Computed values

We ran PBE on SrZn2N2 (strontium zinc nitride) [P-3m1] and found that its hole conductivity effective mass (directional harmonic mean) is 0.195 m0. We ran r2SCAN on HCaOCl [P63mc] (remark: doubtful) and found that its hole conductivity effective mass (directional harmonic mean) is 1.469 m0. When HfZrO4 (hafnium zirconium oxide) [P-4m2] is calculated with PBEsol (remark: doubtful), the hole conductivity effective mass (directional harmonic mean) is 1.652 m0. We ran PBE on Ga2InN3 [P3m1] (remark: doubtful: the gap is so narrow that the bands may be inverted) and found that its hole conductivity effective mass (directional harmonic mean) is 0.145 m0. We ran mBJ on Sr2Ca2As2O [Cmm2] (2 + 2 superlattice) and found that its hole conductivity effective mass (directional harmonic mean) is 0.518 m0. We ran rev-vdW-DF2 on SnGe3TeSe2S [Pm] (1 + 1 superlattice) and found that its hole conductivity effective mass (directional harmonic mean) is 0.379 m0. When LaScAg2O4 (lanthanum scandium silver oxide) [P2/m] (1 + 1 superlattice) is calculated with PBE (remark: doubtful), the hole conductivity effective mass (directional harmonic mean) is 0.931 m0. We ran PBEsol on BaFCl [P4/nmm] and found that its hole conductivity effective mass (directional harmonic mean) is 1.409 m0.